First-principles data

Formula	Space group	Case	Method	Result
TaRu₂In	Fm3̄m	+2.25% shear strain between [110] and [001]	r²SCAN	average nearest-neighbour interatomic distance 2.709 Å; shortest Ru nearest-neighbour distance 2.707 Å; maximum distance from Ru to its first-shell neighbors 2.775 Å
PbCd₄Se₅	R3m	on the lattice of PbCd4S5	r²SCAN	average nearest-neighbour interatomic distance 2.579 Å; first-shell ⟨d⟩ at the Se site 2.596 Å